Simulation summary

| compound | space group | case | functional | remark | result | experiment |
|---|---|---|---|---|---|---|
| C-doped GaAs (10^15.5 cm⁻³) grown at 550 °C with an anion share of 0.6 | - | - | HSE (33% exact exchange) defect and phase energies with PBEsol corrections in mass action | - | supersaturation 1.43 eV | - |
| sodium fluoride (NaF) | No. 194 | - | r²SCAN | - | shear modulus 33 GPa; Young's modulus 82 GPa | NaF (Fm-3m): shear modulus = 31 GPa (polycrystal, 298 K), Young's modulus = 76 GPa |
| CaLiNaI₄ | No. 10 | - | PBE | - | magnetic moment 0.00 μB per atom | - |
| Au₂MgS₂ | No. 92 | substitutional P impurity at the S site | the study of a defect (r2SCAN, against HSE06's band edges, with one trapped carrier's self-interaction removed) | - | defect's formation energy in mid-gap, under the growth that favours it 1.60 eV | - |
| Tl₃SeBr | No. 63 | - | r2SCAN+rVV10 | - | volume 33.5 Å³ per atom | - |
| SnNi₂Er | No. 225 | - | r²SCAN | 4f levels left out | theoretical band gap 0.00 eV | - |
| Sc₂KF₇ | No. 65 | - | r2SCAN+rVV10 | - | formation energy -4.10 eV per atom | - |
| Er3Pt2 | C2/m | (001) surface | r²SCAN | - | surface energy 0.77 J/m² | - |
| yttrium nitride (YN) | No. 194 | - | r²SCAN | - | density 5.71 g/cm³; cohesive energy 6.05 eV/atom | YN (Fm-3m): density = 5.9 g/cm³, cohesive energy = 1197 kJ/mol (heats of formation) |
| strontium titanate (SrTiO₃) | No. 63 | - | r2SCAN+rVV10 | - | density 4.98 g/cm³; energy above competing phases 82 meV/atom; cohesive energy 6.53 eV/atom | SrTiO3 (Pm-3m): density = 5.117 g/cm³ (single crystal) |
| GaAs doped to 10^18 cm⁻³ with germanium, grown at 1000 °C in 10^−3.5 bar of hydrogen with the anion chemical potential a fraction 0 of the way from the anion-poor to the anion-rich limit, and subsequently annealed at 350 °C | - | - | Our DFT code (r2SCAN) | - | log10 of the holes per cm³ 18.14; log10 of the compensating charge per cm³ 13.05; log10 of the solubility per cm³ 20.48; supersaturation -1.10 eV | - |
| WSe₂:Ta ([Ta] = 10^20.6 cm⁻³, growth temperature 950 °C, anion share 0.3) | - | - | VASP (PBEsol) | an upper limit | log10 of the compensating charge per cm³ 12 | - |
| potassium germanium chloride (KGeCl₃) | No. 33 | - | r2SCAN+rVV10 | - | theoretical band gap 2.92 eV | - |
| three-coordinate oxygen vacancy neighboring tantalum and lanthanum in the polar HfO₂ polymorph at a relative chemical potential Δμ(O) of −2 eV | - | - | VASP (PBEsol, Makov-Payne) | - | depth of the first electron 2.08 eV; relaxation energy of the first electron 0.881 eV; correlation energy U 0.674 eV; binding energy 0.332 eV | - |
| GaSe:Cd ([Cd] = 10^17.8 cm⁻³, growth temperature 650 °C, anion share 1) | - | - | VASP (PBEsol with hybrid band edges) | - | log10 of the holes per cm³ 16.61; log10 of the compensating charge per cm³ 17.05; log10 of the solubility per cm³ 16.83; supersaturation 0.328 eV | - |
| Al2O3: α-Al2O3 with 1 O and 4 H added, in charge state +2, structure fd9da9 | - | - | Our DFT code (PBEsol) | - | energy from the start -2.09 eV | - |
| Hf in Rh at 400 °C | - | - | VASP (PBE) | - | solute-vacancy binding energy 0.0649 eV; exchange barrier 0.955 eV; solute's relaxation volume 5.49 Å³; log10 of the solute's D in cm²/s -24.35 | - |
| α-potassium bifluoride | No. 140 | - | r2SCAN+rVV10 | - | density 2.51 g/cm³; energy above competing phases -47 meV/atom; cohesive energy 3.72 eV/atom | density = 2.37 g/cm³ |
| GaMgB₃ | No. 166 | - | r²SCAN | - | volume 10.2 Å³ per atom | - |
| Ca–MgS–Si(110) junction with 2 atomic planes of MgS | - | - | Our DFT code (LDA) | - | electron barrier 0.913 eV; log10 of the density of mid-gap states 13.23 per eV and cm²; work of separation 1.36 J/m² | - |
| CsCaC₃N₃ | No. 225 | - | r2SCAN+rVV10 | - | density 1.85 g/cm³; energy above competing phases 332 meV/atom; cohesive energy 5.45 eV/atom | - |
| SiO2: α-quartz with 1 O and 3 H added, and 1 Si removed, structure 2f2532 | - | - | Our DFT code (PBEsol) | - | energy from the start -0.11 eV | - |
| 4H-SiC:Al ([Al] = 10^19.5 cm⁻³, growth temperature 1800 °C, anion share 0.7) | - | - | Our DFT code (r2SCAN) | - | log10 of the holes per cm³ 18.75; acceptor level 0.160 eV; log10 of the solubility per cm³ 20.24; supersaturation -0.615 eV | - |
| GaAs:Mg ([Mg] = 10^19.5 cm⁻³, growth temperature 900 °C, anion share 1) | - | - | Our DFT code (r2SCAN) | - | log10 of the holes per cm³ 19.49; log10 of the compensating charge per cm³ 17.58; supersaturation 0.0966 eV | - |